Simulation summary

compound & symmetry & case & functional & E_vac − E_VBM [eV] \\
\hline
HfTiNb4O8N4 & C2/m & (130) surface & r2SCAN & 6.42 \\
(101)-oriented tetragonal Sr2MgTeO6 surface & - & - & r2SCAN & 4.49 \\